{"compound": "RbK2Cu3As2", "space_group": "R-3m", "method": "r²SCAN", "mean electronic relative permittivity": 6.936, "long-wavelength refractive index (mean over directions)": 2.634}
{"compound": "Au₂RbCs₃HCl", "space_group": "No. 6", "method": "GGA-PBEsol", "mean electronic relative permittivity": 3.478, "long-wavelength refractive index (mean over directions)": 1.865}
{"compound": "VAlO₄", "space_group": "No. 13", "method": "r2SCAN+D3(BJ)-ATM", "mean electronic relative permittivity": 6.269, "long-wavelength refractive index (mean over directions)": 2.504}
{"compound": "BiCsSTe", "space_group": "No. 160", "method": "PBEsol+D3(BJ)", "mean electronic relative permittivity": 9.821, "long-wavelength refractive index (mean over directions)": 3.134}
{"compound": "Al₂ScRhS₆", "space_group": "No. 148", "method": "r²SCAN", "mean electronic relative permittivity": 9.814, "long-wavelength refractive index (mean over directions)": 3.133}
{"compound": "KRb3Pd2O4", "space_group": "Cm", "method": "r²SCAN", "mean electronic relative permittivity": 4.192, "long-wavelength refractive index (mean over directions)": 2.047}
{"compound": "AlInZn₃S₆", "space_group": "No. 146", "method": "GGA-PBEsol", "mean electronic relative permittivity": 5.930, "long-wavelength refractive index (mean over directions)": 2.435, "birefringence (extraordinary less ordinary index)": 0.029}
{"compound": "HgBa₂O₂Cl₂", "space_group": "No. 12", "method": "DFT-LDA", "mean electronic relative permittivity": 3.658, "long-wavelength refractive index (mean over directions)": 1.913, "lowest optical phonon at the zone centre (negative if imaginary) [cm⁻¹]": 77.99}
{"compound": "ScNa₂O₆Br", "space_group": "No. 148", "method": "GGA-PBEsol", "remark": "doubtful: two programs disagree under PBEsol", "mean electronic relative permittivity": 5.464, "long-wavelength refractive index (mean over directions)": 2.338}
{"compound": "Ga₂AlPO₇", "space_group": "No. 8", "method": "GGA-PBEsol", "mean electronic relative permittivity": 3.294, "long-wavelength refractive index (mean over directions)": 1.815}
{"compound": "Ag3Au3TaNbS8", "space_group": "C222", "method": "GGA-PBEsol", "remark": "doubtful", "mean electronic relative permittivity": 6.228, "long-wavelength refractive index (mean over directions)": 2.496}
{"compound": "SnBi₂CaO₆", "space_group": "No. 146", "method": "AM05", "mean electronic relative permittivity": 5.376, "long-wavelength refractive index (mean over directions)": 2.319, "birefringence (extraordinary less ordinary index)": -0.077}